TASK predicts that an O vacancy near the interface of the (001) face of monoclinic HfO2 on amorphous SiO2 (2.5 Å from interface 1 in m-HfO2) (remark: one site in one model; shallow levels aren't counted) has a favoured charge state with the Fermi level at the valence band edge of monoclinic HfO2 of 2 e and a most stable charge state with the Fermi level at the conduction-band minimum of monoclinic HfO2 of -2 e.